According to DFT (PBEsol), Al$_{4}$Ni$_{2}$CuMn (P4/mmm, No. 123) has a bulk elastic modulus of 147 GPa.

At the GFN1-xTB (tight binding) level, Bi$_{4}$ScSe$_{7}$ (P$\bar{3}$m1, No. 164) shows a bulk elastic modulus of 20 GPa.

At the DFT (PBEsol) level, Fe2Pt3Pd7 (C2/m) shows a bulk elastic modulus of 222 GPa.

At the MACE-MPA-0 (machine-learned potential) level, Ru$_{4}$MnGe$_{3}$ (I4/mmm, No. 139) shows a bulk elastic modulus of 251 GPa.

According to PET-OMat-S (machine-learned potential), CdSn4Se5 (I4/mmm) has a bulk elastic modulus of 44 GPa.

According to r2SCAN meta-GGA, AlAuV$_{4}$B$_{2}$ (P$\bar{6}$m2, No. 187) (at the lattice parameters of V$_{4}$AuAlC$_{2}$) has a bulk elastic modulus of 210 GPa.

According to PET-OMat-S (machine-learned potential), Ni$_{4}$Ir$_{4}$Fe (I4/mmm, No. 139) has a bulk elastic modulus of 230 GPa.

According to vdW-DF-C09, NiPd$_{2}$Fe (P2/m, No. 10) has a bulk elastic modulus of 211 GPa.

According to r2SCAN meta-GGA, Pt$_{4}$ScBa$_{3}$ (P4/mmm, No. 123) has a bulk elastic modulus of 65 GPa.

At the DFT (PBEsol) level, Ag$_{4}$Hg (Immm, No. 71) shows a bulk elastic modulus of 110 GPa.

At the EAM (force field) level, AlAgMg$_{2}$ (P6$_{3}$/mmc, No. 194) shows a bulk elastic modulus of 56 GPa.

At the PET-OMat-S (machine-learned potential) level, MgErCu2 (Fm-3m) (remark: not the ground state) shows a bulk elastic modulus of 70 GPa.

At the DFT (PBEsol) level, ordered Cd$_{0.6}$Zn$_{0.4}$Te (I$\bar{4}$m2, No. 119) shows a bulk elastic modulus of 45 GPa.

According to PET-OMAD-S (machine-learned potential), SrPdGe3 (I4mm) has a bulk elastic modulus of 75 GPa.

According to DFT (PBEsol), LaGaB2O6 (R-3) has a bulk elastic modulus of 156 GPa.

At the GAM level, TiAg$_{2}$N$_{2}$ (P$\bar{3}$m1, No. 164) shows a bulk elastic modulus of 107 GPa.

At the DFT (PBEsol) level, TaVSe$_{4}$ (P2/c, No. 13) shows a bulk elastic modulus of 59 GPa.

According to PET-OMat-S (machine-learned potential), GaHg$_{2}$CuTe$_{4}$ (I$\bar{4}$2m, No. 121) has a bulk elastic modulus of 39 GPa.

At the MACE-MPA-0 (machine-learned potential) level, HgNb$_{3}$Ta$_{2}$ (Cmmm, No. 65) shows a bulk elastic modulus of 178 GPa.

According to DFT (PBEsol), CuYO$_{3}$ (Pm$\bar{3}$m, No. 221) has a bulk elastic modulus of 203 GPa.

According to r2SCAN+D3(BJ), C$_{16}$H$_{4}$F$_{6}$P$_{2}$O$_{2}$ (P$\bar{1}$, No. 2) has a bulk elastic modulus of 13 GPa.

According to PET-OMat-S (machine-learned potential), BiCuCa (P4/nmm, No. 129) has a bulk elastic modulus of 44 GPa.

At the r2SCAN meta-GGA level, Y4Au2ZnGa (R-3m) shows a bulk elastic modulus of 79 GPa.

According to r2SCAN meta-GGA, MoRhNi2 (P4/mmm) has a bulk elastic modulus of 258 GPa.